{"compound": "the reaction Rh(acac)(CO)2* → Rh(CO)2* + acac* on Rh(211) precovered with 5.6 Al per nm²", "system": "1.78 nm² cell, acac: acetylacetonate", "method": "RPBE//rev-vdW-DF2", "remark": "the barrier may be too high, as the path starts above the reactants' lowest state; the clean surface's value is doubtful; further bonds break past the saddle", "change in apparent activation energy relative to the clean surface, both measured from the gas phase [eV]": -0.40}
{"compound": "C3H2O4²⁻ coordination to aqueous [Cr(C3H2O4)(H2O)4]⁺ forming [Cr(C3H2O4)2(H2O)2]⁻ with loss of 2 H2O", "system": "ligand, in any protonation state: malonate", "method": "ωB97M-V/SMD//B3LYP-D4 with 12 explicit outer waters", "remark": "this method missed its lab check; the method's mean absolute error on like measurements is 2.5 log units", "decadic logarithm of the complexation constant at 25 °C": 6.2, "ΔG° of reaction at 25 °C [kJ/mol]": -35.2}